reaction Nb(CH3)3Cl2* + Si* -> Nb(CH3)3Cl* + SiCl* on silicon-terminated NbSi2(10-12) precovered with 13.7 Si/nm², in-plane cell area 1.53 nm² / rev-vdW-DF2 (remark: the layer has a lower arrangement that the search missed; the surface itself rearranges) / Nb-Cl distance in the transition state (breaking bond): 3.27 Å / Cl-Si distance in the transition state (forming bond): 2.44 Å / magnitude of the transition state's imaginary frequency (rigid slab): 68 cm-1 / net Bader charge on the adsorbate in the transition state: -0.13 e / zero-point correction to the forward barrier: 0.00 eV